Simulation summary

[DFT-r2SCAN] Mo substituting for Cu at the Σ5 (310)[001] symmetric tilt grain boundary in θ-CuAl2, solute on the Cu site 1.3 Å away from the interface plane, boundary area of 0.91 nm² per solute atom (remark: not checked against measurements; may depend strongly on the coverage; the solute has traded sites with a host atom; the solute relaxes over 1 Å off that site): solute binding energy relative to a substitutional site in bulk CuAl2, negative if bound = -0.46 eV